| Crystal | Space group | System | Theory | Remark | Result |
|---|---|---|---|---|---|
| wurtzite GaN | #186 | Cd-Be pair (Cd_{Ga}–Be_{Ga}) | HSE06 | the host may rearrange around Be_Ga–Cd_Ga(+1) | net spin moment (charge +1) 1 μB |
| polar orthorhombic HfO₂ | #29 | H-Ti pair (Hᵢ–Ti_{Hf}) | HSE06 | - | net spin moment (charge +2) 1 μB; net spin moment (charge +1) 0 μB; net spin moment (charge 0) 1 μB; net spin moment (charge -2) 1 μB; net spin moment (charge -3) 2 μB |